{"formula": "Si dangling bond with one back bond each to Ge, O and Si near the SiO2/Si0.5Ge0.5(001) interface (Si0.5Ge0.5 strained to Si)", "case": "0.7 Å into the Si0.5Ge0.5 from interface 2, total charge +1, reaction: among the atoms of Si-H + H in a bond of the channel, a step that breaks Si-H and Si-H and forms Si-Si and H-H", "xc": "r2SCAN", "remark": "one path at one site in one model; a more direct path may be much lower; the same calculation in HSE06 missed its lab check", "saddle-point energy referenced to the lone neutral dangling bond, a free H2 molecule and a hole at the Si0.5Ge0.5 VBM [eV]": 1.15}